Sc6InN7 [Immm, no. 71], neutral scandium vacancy (V_Sc) (site 1 of 3), periodic cell with 28 atoms; PBE; total magnetic moment per cell: 0.953 Bohr magnetons; max. atomic spin moment m_s: 0.117 Bohr magnetons
HfZr2TiO8 [Pm, no. 6], bismuth atom occupying a titanium lattice site (Bi_Ti), 1 in every 4 substituted; r2SCAN (remark: doubtful); total magnetic moment per cell: 0.995 Bohr magnetons
PrSbTe (100) [P4/nmm, no. 129], slab thickness = 4.3 Å; PBEsol; electronic DOS in a window of about ±0.2 eV centered on the Fermi energy: 2.211 states/eV per atom; spin polarization around the Fermi energy: 94.22 %; max. atomic spin moment m_s: 1.987 Bohr magnetons
GeSi2N4 [Pm, no. 6], neutral germanium vacancy (V_Ge) (site 2 of 2), 42-site supercell, all Δμ = 0 relative to the elemental phases; RPBE+D3 (remark: doubtful: it includes the strain energy of another functional's geometry); E_form: 8.18 eV
TiMoCo [Ima2], Zn substituting for Co, 1 in 8; PET-OMat-S (machine-learned potential); ΔE_sub: 0.83 eV
magnesium oxide (MgO) [Fm-3m, no. 225], (110) surface plane, slab thickness = 11.9 Å; PBE; calculated band gap E_g: 2.18 eV; vs observed: bulk MgO (rock-salt, Fm-3m): band gap = 7.8 eV (approximate)
stishovite (silica), (001) surface plane, slab thickness = 4.0 Å; PBEsol; surface energy: 3.16 J m-2; vs observed: SiO2 (phase not stated): mean surface energy = 0.287 J/m²
WCrN2 (110) [I4mm, no. 107], slab thickness = 3.9 Å; LDA (remark: doubtful); E_vac − E_F: 3.93 eV